Computed values

Calculations on the AlCo5Si2 (010) surface (space group Immm) with PBEsol yield a work function Φ of 5.01 eV.
With r2SCAN, we obtain for AlGeMn4Sn (space group P1) a ρ of 6.37 g cm⁻³, a formation energy with respect to competing phases of 80 meV/atom, an energy of cohesion of 3.48 eV atom⁻¹ and a density of states at the Fermi level of 0.50 per eV per atom.
Calculations on NiSc2Se5 (space group P-3m1) with r2SCAN+rVV10 (remark: the magnetic order is undecided) yield a max. atomic moment of 0.46 Bohr magnetons, a saturation magnetization of 0.02 T, an abs((N_↑ − N_↓)/(N_↑ + N_↓)) at E_F of 43 % and an energetic preference for ferromagnetism over the lowest-lying alternative ordering of 0.0 meV per magnetic atom.
With r2SCAN, we obtain for Sc4Mn (space group C2/m) a bulk modulus B of 57 GPa.